{"compound": "Co₅Pt₄", "space_group": "I4/mmm", "system": "(411) surface", "method": "DFT-r2SCAN", "surface energy [J/m2]": 2.00}
{"compound": "Na₃SbSe₃", "space_group": "P2₁3", "method": "G₀W₀@r2SCAN", "calculated band gap by G0W0 [eV]": 3.29}
{"compound": "CuZr₃₂Te₃₁", "space_group": "Cm", "method": "DFT-r2SCAN", "energy of formation [eV/atom]": -0.96}
{"compound": "Y5Ge2O12", "space_group": "C2/m", "method": "DFT-r2SCAN", "shear modulus [GPa]": 75, "Young's modulus [GPa]": 196}
{"compound": "BeTe (beryllium telluride)", "space_group": "F4̄3m", "method": "DFT-HSE06", "calculated least direct gap [eV]": 4.49, "experimental value": "smallest direct gap = 4.2 eV"}
{"compound": "Cu₉Si₂O₈(NO₃)", "space_group": "P1", "method": "TASK", "calculated excess of the least direct gap over the band gap in TASK [eV]": 0.16}
{"compound": "Zn₂BeO₃", "space_group": "Imm2", "method": "DFT-HSE06", "volume [Å³/atom]": 10.0}
{"compound": "layered perovskite Sr₂MoO₄", "method": "r2SCAN+rVV10", "net moment [μB/atom]": 0.00}